Relaxed structures from a DFT study of these cases:
- interstitial Ar in MoN (Pnma); Ar takes a site of N and pushes that atom out
- a neutral Mo vacancy in MoN (Pnma)
- Ar trapped at a vacancy of Mo in MoN (Pnma)
- a neutral N vacancy in MoN (Pnma)
- Ar trapped at a vacancy of N in MoN (Pnma)
- Ar migration by the interstitial mechanism in MoN (Pnma); at rest Ar takes a site of N and pushes that atom out

They can include metastable forms, forms that only their symmetry keeps from distorting, and reference structures, such as a clean host or a free molecule. Many lattices were held, and may come from another functional. Learned potentials proposed many of the starting structures, and made any amorphous part.

A supercell (1 Ar, 48 Mo and 48 N atoms), relaxed in r2SCAN:
97
Lattice="-5.6243 -8.5706 0 -5.6243 8.5706 0 -5.6243 0 -10.0441" pbc="T T T"
N -12.466 -0.811 -9.751
N -12.359 2.296 -9.808
N -7 2.186 -9.709
N -12.599 4.985 -9.659
N -12.569 -3.557 -9.646
N -7.007 -0.691 -9.586
Mo -15.328 -0.562 -9.527
Mo -8.47 -4.84 -8.859
Mo -8.437 -2.186 -8.922
Mo -8.49 0.722 -8.935
Mo -8.451 3.551 -8.932
Mo -11.285 -4.987 -8.755
Mo -13.964 -2.421 -8.657
Mo -11.217 -2.047 -8.681
Ar -13.949 0.98 -8.652
Mo -11.253 3.583 -8.675
Mo -11.255 0.644 -8.649
Mo -5.797 0.984 -8.593
Mo -11.329 6.296 -8.598
N -9.807 -3.544 -7.955
N -9.786 2.138 -7.962
N -9.726 -0.71 -7.946
N -9.789 4.925 -7.905
N -10.022 -6.211 -7.768
N -9.819 7.631 -7.631
N -12.759 3.515 -7.166
N -7.144 -2.171 -7.061
N -12.675 -2.126 -7.104
N -7.161 0.69 -7.094
N -7.089 3.536 -7.106
N -12.492 0.664 -6.813
Mo -11.229 -3.536 -6.404
Mo -11.193 -0.808 -6.383
Mo -11.223 2.205 -6.425
Mo -11.245 4.929 -6.344
Mo -8.444 -3.698 -6.234
Mo -5.647 -0.681 -6.233
Mo -5.653 1.987 -6.236
Mo -8.45 2.122 -6.154
Mo -8.42 5.055 -6.18
Mo -8.452 -6.354 -6.07
Mo -14.037 -0.826 -6.081
Mo -8.45 -0.677 -6.119
N -9.96 -5.013 -5.409
N -9.875 -2.215 -5.405
N -9.941 0.733 -5.423
N -4.198 0.672 -5.439
N -9.884 3.59 -5.402
N -9.938 6.402 -5.396
N -6.968 -6.382 -4.593
N -6.962 -3.56 -4.645
N -12.51 -0.763 -4.568
N -6.964 2.139 -4.572
N -6.978 4.984 -4.624
N -7.024 -0.69 -4.542
Mo -8.434 -4.933 -3.888
Mo -8.436 -2.17 -3.86
Mo -2.777 0.654 -3.886
Mo -8.425 6.449 -3.863
Mo -8.46 0.765 -3.811
Mo -8.434 3.48 -3.822
Mo -5.618 -2.106 -3.698
Mo -5.601 0.705 -3.714
Mo -11.265 0.78 -3.66
Mo -5.606 3.604 -3.673
Mo -5.636 -4.965 -3.641
Mo -11.244 -2.232 -3.635
N -9.851 -0.72 -3.021
N -4.103 2.136 -2.987
N -9.834 2.176 -2.967
N -9.74 -3.594 -2.88
N -4.14 -3.558 -2.92
N -4.107 -0.705 -2.924
N -7.072 3.632 -2.151
N -7.119 -7.844 -2.102
N -7.151 -4.983 -2.116
N -7.068 -2.226 -2.139
N -7.012 0.74 -2.118
N -7.13 6.42 -2.089
Mo -8.322 -0.72 -1.553
Mo -11.318 -0.691 -1.472
Mo -5.655 -6.378 -1.432
Mo -5.6 -0.8 -1.389
Mo -5.611 2.203 -1.431
Mo -8.421 2.253 -1.364
Mo -5.648 4.961 -1.386
Mo -5.636 -3.577 -1.34
Mo -2.849 2.133 -1.161
Mo -8.453 -3.589 -1.133
Mo -2.826 -0.678 -1.114
Mo -8.452 4.962 -1.143
N -9.906 0.865 -0.755
N -9.972 -2.256 -0.456
N -4.279 -5.025 -0.419
N -4.273 -2.143 -0.413
N -4.337 0.704 -0.445
N -4.298 3.575 -0.413

A supercell (1 Ar, 47 Mo and 48 N atoms), relaxed in r2SCAN:
96
Lattice="-5.6243 -8.5706 0 -5.6243 8.5706 0 -5.6243 0 -10.0441" pbc="T T T"
N -6.915 2.134 -9.664
N -12.542 5.011 -9.664
N -12.609 -3.582 -9.591
N -12.543 -0.715 -9.633
N -12.607 2.155 -9.595
N -6.788 -0.712 -9.484
Mo -8.428 -4.923 -8.902
Mo -14.055 -2.086 -8.929
Mo -14.057 0.658 -8.925
Mo -8.428 3.5 -8.898
Mo -8.447 -2.267 -8.809
Mo -8.445 0.838 -8.816
Mo -11.243 -5.039 -8.655
Mo -11.256 -2.141 -8.611
Mo -11.268 0.719 -8.62
Mo -5.607 0.762 -8.633
Mo -11.232 3.603 -8.646
Mo -11.243 6.385 -8.639
N -9.699 -6.398 -7.942
N -9.796 -3.593 -7.915
N -9.745 -0.703 -7.946
N -9.796 2.147 -7.917
N -9.701 4.993 -7.942
N -9.776 7.846 -7.949
N -12.751 -2.127 -7.1
N -7.093 -2.146 -7.098
N -12.784 0.708 -7.078
N -7.06 0.719 -7.119
N -12.724 3.588 -7.135
N -7.134 3.557 -7.115
Mo -11.262 -3.592 -6.39
Mo -11.265 -0.693 -6.383
Mo -5.618 -0.729 -6.42
Mo -11.261 2.137 -6.388
Mo -5.616 2.19 -6.401
Mo -11.24 4.992 -6.404
Mo -8.439 -3.582 -6.183
Mo -8.428 -0.665 -6.191
Mo -8.437 2.051 -6.196
Mo -8.432 -6.362 -6.147
Mo -14.085 -0.759 -6.108
Mo -8.435 5.042 -6.147
N -9.895 -2.117 -5.484
N -4.284 0.758 -5.463
N -9.934 -5 -5.391
N -9.928 0.691 -5.438
N -9.902 3.572 -5.428
N -9.947 6.383 -5.418
N -6.909 -6.428 -4.613
N -6.978 -3.601 -4.629
N -12.608 -0.724 -4.582
N -6.911 -0.712 -4.615
N -6.984 2.157 -4.633
N -6.914 5.002 -4.614
Mo -8.429 -5.095 -3.861
Mo -8.422 -2.09 -3.937
Mo -8.425 0.652 -3.911
Mo -2.794 0.778 -3.928
Mo -8.43 3.657 -3.877
Mo -8.416 6.353 -3.906
Mo -11.202 -2.114 -3.658
Mo -11.207 0.673 -3.655
Mo -5.616 -4.974 -3.631
Mo -5.646 -2.222 -3.617
Mo -5.644 0.784 -3.618
Mo -5.619 3.54 -3.635
N -4.356 -0.716 -3.193
N -9.725 -3.589 -2.957
N -9.73 2.146 -2.956
N -4.127 -3.557 -2.869
N -9.736 -0.72 -2.897
N -4.127 2.126 -2.875
N -6.986 -7.734 -2.17
N -6.982 6.306 -2.177
N -7.096 -5.009 -2.094
N -7.144 -2.147 -2.09
N -7.138 0.714 -2.088
N -7.1 3.576 -2.096
Mo -5.601 -6.445 -1.414
Mo -5.649 -3.524 -1.37
Mo -11.314 -0.717 -1.428
Mo -5.676 -0.714 -1.396
Mo -5.648 2.096 -1.375
Mo -5.599 5.016 -1.417
Ar -2.943 -0.719 -1.203
Mo -8.452 -3.644 -1.091
Mo -8.461 -0.717 -1.116
Mo -8.452 2.214 -1.094
Mo -2.815 2.228 -1.139
Mo -8.44 4.905 -1.143
N -4.312 -4.989 -0.389
N -9.92 -2.15 -0.417
N -9.916 0.719 -0.421
N -4.309 3.557 -0.392
N -4.484 -2.322 -0.258
N -4.486 0.887 -0.257

A supercell (1 Ar, 48 Mo and 47 N atoms), relaxed in r2SCAN:
96
Lattice="-5.6243 -8.5706 0 -5.6243 8.5706 0 -5.6243 0 -10.0441" pbc="T T T"
N -12.551 -3.545 -9.63
N -12.598 -0.702 -9.641
N -6.924 -0.714 -9.648
N -12.495 2.142 -9.628
N -6.983 2.136 -9.624
N -12.553 5.007 -9.638
Mo -14.062 -2.18 -8.942
Mo -8.422 -2.089 -8.929
Mo -8.44 0.656 -8.945
Mo -14.049 0.795 -8.919
Mo -8.436 3.646 -8.9
Mo -8.307 -5.054 -8.765
Mo -11.251 -2.086 -8.669
Mo -5.629 0.768 -8.662
Mo -11.214 3.631 -8.673
Mo -11.236 0.654 -8.65
Mo -11.235 6.403 -8.647
Mo -11.354 -5.046 -8.444
N -9.807 -3.591 -7.976
N -9.754 2.144 -7.976
N -9.761 7.889 -7.984
N -9.779 -6.407 -7.901
N -9.739 -0.729 -7.915
N -9.738 5.02 -7.899
N -12.769 -2.147 -7.163
N -7.148 0.712 -7.161
N -7.109 -2.149 -7.107
N -12.733 0.713 -7.109
N -12.712 3.566 -7.11
N -7.169 3.568 -7.016
Mo -11.263 -3.507 -6.37
Mo -11.265 -0.78 -6.411
Mo -5.631 -0.668 -6.434
Mo -11.234 2.178 -6.423
Mo -11.248 4.951 -6.396
Mo -5.644 2.052 -6.344
Mo -8.432 -6.377 -6.166
Mo -8.452 -3.635 -6.16
Mo -14.081 -0.76 -6.16
Mo -8.445 -0.677 -6.178
Mo -8.46 2.064 -6.11
Mo -8.447 5.068 -6.123
N -9.967 -5.024 -5.436
N -9.912 -2.138 -5.44
N -9.968 0.674 -5.424
N -4.292 0.726 -5.435
N -9.899 3.582 -5.435
N -9.964 6.426 -5.422
N -6.922 -6.435 -4.625
N -6.995 -3.577 -4.619
N -12.589 -0.758 -4.643
N -6.91 -0.685 -4.644
N -6.982 2.12 -4.587
N -6.921 5.006 -4.586
Mo -8.434 -5.056 -3.915
Mo -8.431 -2.085 -3.932
Mo -8.433 0.665 -3.859
Mo -2.803 0.729 -3.933
Mo -8.442 3.603 -3.892
Mo -8.436 6.373 -3.848
Mo -5.638 -2.15 -3.716
Mo -11.254 0.628 -3.707
Mo -5.622 3.517 -3.66
Mo -5.63 -4.964 -3.641
Mo -11.222 -2.114 -3.635
Mo -5.594 0.754 -3.628
N -9.744 -3.599 -2.961
N -4.158 -3.552 -2.887
N -9.744 -0.703 -2.898
N -4.134 -0.74 -2.95
N -9.789 2.116 -2.931
N -4.103 2.159 -2.905
N -7.2 -7.908 -2.145
N -7.117 -5.002 -2.136
N -7.205 -2.086 -2.138
N -7.046 0.695 -2.103
N -7.129 3.571 -2.117
N -7.04 6.448 -2.108
Mo -5.755 -6.637 -1.511
Mo -5.754 -3.351 -1.491
Mo -11.245 -0.676 -1.39
Mo -5.624 -0.748 -1.415
Mo -5.6 2.218 -1.377
Mo -5.601 4.927 -1.401
Mo -8.324 1.989 -1.216
Mo -8.321 5.163 -1.199
Mo -8.453 -3.63 -1.133
Mo -2.823 -0.765 -1.148
Mo -8.457 -0.659 -1.107
Mo -2.837 2.201 -1.099
N -9.923 -2.152 -0.451
N -4.3 0.697 -0.451
Ar -4.453 -5.002 -0.392
N -4.327 -2.157 -0.403
N -9.957 0.779 -0.399
N -4.289 3.595 -0.369
